r²SCAN+rVV10 predicts that a freestanding ZrO<sub>2</sub> membrane with (110) faces and 4 cation layers, derived from the tetragonal P42/nmc polymorph (indices for (a, b, c) = (3.6, 3.6, 5.2) Å, 2 H<sub>2</sub>O(ads) per 26 Å² on each side) (remark: not checked against measurements; sensitive to the arrangement of H; the k-mesh can miss a band edge) has an average ionization potential of the two surfaces of 5.96 eV, an average electron affinity (EA) of the top and bottom surfaces of 1.21 eV and a computed E<sub>g</sub> (counting any surface states) of 4.74 eV. ωB97M-V//r²SCAN+rVV10 predicts that the ligand transfer F* + Si(CH3)4 → CH3* + SiF(CH3)3, which hands CH3 to a top Si atom (originally bonded to 3 O and 1 F) on α-cristobalite SiO<sub>2</sub>(101) with 4.9 F atoms per nm² (1.63 nm² supercell) (remark: r2SCAN+rVV10 missed its lab check on barriers) has an intrinsic activation energy (relative to the adsorbed reactant) of 2.51 eV, a relative energy of the transition state, with the separated reactants as zero of 2.14 eV, a reverse barrier from the adsorbed products of 2.81 eV and an effective activation energy E<sub>a</sub>,eff (largest uphill climb from any state to a later one, desorption included) of 2.51 eV. GGA-PBEsol gives Th at the Ir/β-Si<sub>3</sub>N<sub>4</sub> coincidence phase boundary, (111) plane of Ir against (0001) plane of β-Si<sub>3</sub>N<sub>4</sub> (area per solute 1.60 nm², supercell with 25:3 surface cells, rotation angle 30°, in-plane strains in Si<sub>3</sub>N<sub>4</sub> of 3.2% and 3.2%) (remark: the same calculation in r2SCAN missed its lab check; an idealized interface, with no sites tried inside the Si3N4) a ΔW<sub>sep</sub> per solute atom (Rice-Wang), solute on the Ir fracture surface, negative for embrittlement of 1.20 eV. rev-vdW-DF2 predicts that the reaction MoOCl2* → MoCl2* + O* on Mo/N-terminated β-Mo2N(001) (remark: this method missed its lab check) has an energy barrier for the surface reaction from the adsorbed initial state of 1.03 eV. GGA-PBEsol gives polar orthorhombic ZrO<sub>2</sub> (space group 29) with cation-site Mg at 3.12% and compensating O vacancies on 1.56% of the O sublattice ((111) growth plane, 0% biaxial strain, disorder represented by a single quasi-random Zr<sub>31</sub>MgO<sub>63</sub> supercell) (remark: not checked against measurements) an a of 5.250 Å, a lattice constant b of 5.054 Å and a unit-cell edge c of 5.079 Å. r²SCAN gives grain-boundary diffusion of Ni vacancies along the Σ3 (111)[1-10] symmetric tilt boundary of CsCl-type NiAl (remark: not checked against measurements) a migration energy barrier in the [1-10] direction of 2.25 eV, a migration energy barrier in the [11-2] direction of 2.25 eV, a migration barrier along the easiest direction, referenced to bulk of -0.54 eV and a migration barrier in the easiest direction minus the bulk's, plus the segregation energy of -0.74 eV. ωB97X-D3(BJ) predicts that the activated complex in the gas-phase reaction between MoO<sub>2</sub>Br<sub>2</sub> and Si(NH<sub>2</sub>)(OSiH<sub>3</sub>)<sub>3</sub> yielding MoO<sub>2</sub>(NH<sub>2</sub>)Br and SiBr(OSiH<sub>3</sub>)<sub>3</sub> (singlet path; second reactant: a molecular model of an amino group on oxide; surface modeled: silicon oxynitride) (remark: another of the model's groups binds in the highest saddle, which may lie too low) has a breaking Mo–Br bond length of 2.85 Å, a Mayer bond order for the Mo-Br bond being cleaved of 0.46, a breaking Si–N bond length of 1.88 Å, a Mayer bond order for the Si-N bond being cleaved of 0.93, a length of the developing molybdenum–nitrogen bond of 2.14 Å and a Mayer bond index for the forming Mo-N bond of 0.65. r²SCAN (VASP) predicts that the As vacancy at the extrinsic stacking fault on (111) in cubic GaAs (F-43m) (in the q = +1 charge state) (remark: not checked against measurements; uncertain by about 0.005 eV from the potential step across the fault) has a dopant segregation energy at the site closest to the fault plane, taken from the side of the polar fault with the lower dopant energy, negative values meaning segregation is favored of -0.032 eV and a dopant segregation energy at the most favorable site near the fault, taken from the side of the polar fault with the lower dopant energy, negative values meaning segregation is favored of -0.043 eV. PBEsol ΔSCF on r²SCAN+rVV10 geometries gives an O atom (bonded to C, and to Zn of the surface) of intact adsorbed CO2 on clean surface of InGaZnO<sub>4</sub> in the amorphous phase (areal coverage of 0.86 per square nanometer) (remark: its lab check passed, but had no case like this; one small patch, and a learned potential made the glass; a bond of the surface opens) an O 1s binding energy (referenced to the vacuum level of the adsorbate-free surface, calibrated to one measured line) of 537.90 eV and a XPS chemical shift of O 1s from the substrate component of 1.81 eV. r²SCAN+rVV10 predicts that a shorted capacitor of tetragonal (P4mm) PbTiO3 (001) between SrO-ended SrRuO3(001) electrodes (17 cation planes thick, ending in TiO2, cubic perovskite SrRuO3 strained to fit the film, abrupt single-domain model, with Al in place of all the outermost cations at its top interface, polarized toward the top interface, reached by spontaneous reversal from the opposite polarity, planes counted from the interface that the polarization points away from) (remark: not checked against measurements) has a layer-averaged cation Bader charge (cation layer 1) of 2.29 e, a layer-averaged cation Bader charge (cation layer 2) of 1.43 e, a layer-averaged cation Bader charge (cation layer 3) of 2.30 e, a layer-averaged cation Bader charge (cation layer 4) of 1.43 e, a layer-averaged cation Bader charge (cation layer 5) of 2.30 e and a layer-averaged cation Bader charge (cation layer 6) of 1.43 e. HSE predicts that an Au substitutional on Si in 4H-SiC (P6<sub>3</sub>mc) (at the h site of Si, total magnetic moment 3 μ_B for q = 0 and 2 μ_B for q = -1) (remark: from an extrapolated curve; such barriers missed their lab check, and real ones can be far lower) has a classical activation energy for electron capture at charge 0, from the CC diagram of 1.63 eV. LAK on r²SCAN geometries predicts that an O atom (bonded to 3 In and 1 Zn; 3.80 Å from the defect) at an O vacancy holding two H (charge +2; as one H on metal and a hydroxyl; the missing O was bonded to 2 In and 1 Zn; nearest metals In at 2.0 Å, In at 2.1 Å, Zn at 2.3 Å, In at 3.2 Å and Zn at 3.3 Å) in a-InGaZnO (In:Ga:Zn = 5:1:3) (remark: such values missed their lab check; a learned potential made the glass) has a ¹⁷O quadrupole coupling constant (C_Q) of -2.24 MHz. ωB97M-V//ωB97X-D3(BJ) gives the reactant complex of the gas-phase ligand exchange Si(CH3)3(N(CH3)2) + Al(CH3)3 → Si(CH3)4 + Al(N(CH3)2)(CH3)2 (singlet) (remark: not checked against measurements) an enthalpy change from the free reactants at 298 K of -102.3 kJ mol⁻¹. r²SCAN-D4/SMD//B3LYP-D4 with no outer waters gives the ligand exchange [TaO(OH)<sub>3</sub>(H<sub>2</sub>O)<sub>2</sub>] + C<sub>3</sub>H<sub>6</sub>O<sub>3</sub> → [Ta(C<sub>3</sub>H<sub>4</sub>O<sub>3</sub>)(OH)<sub>3</sub>(H<sub>2</sub>O)] + 2 H<sub>2</sub>O in water (ligand, in any protonation state: L-lactate) (remark: not checked against measurements, and ωB97M-V/SMD's mean absolute error on binding constants is 8.1 log units) a common logarithm of the reaction equilibrium constant at 25 °C of 10.0. rev-vdW-DF2 gives SiCl<sub>2</sub>I_ads → SiClI_ads + Cl_ads on silicon-terminated TiSi<sub>2</sub>(111) with the C54 structure (remark: not checked against measurements) a surface reaction energy ΔE, each adsorbate in its own cell of 0.09 eV. r²SCAN predicts that an In atom (neighbours O at 2.07, 2.18, 2.19, 2.19, 2.32 and 2.52 Å; nearest metal Zn at 2.98 Å; 4.1 Å from the defect) at an O vacancy (charge +1; the missing O was bonded to 1 Ga and 2 Zn; nearest metals Ga at 1.7 Å, Zn at 2.0 Å, Zn at 2.1 Å, Zn at 3.0 Å and Ga at 3.5 Å) in amorphous In-Ga-Zn oxide (In:Ga:Zn = 2:1:3) (remark: a learned potential made the glass; this form is never the stable one in HSE06) has a s-projected atomic spin population (PAW sphere) of 0.002 electrons, a n<sub>p</sub>↑ − n<sub>p</sub>↓ within the atomic PAW sphere of 0.001 electrons and a n<sub>d</sub>↑ − n<sub>d</sub>↓ in the atom's PAW sphere of 0.000 electrons.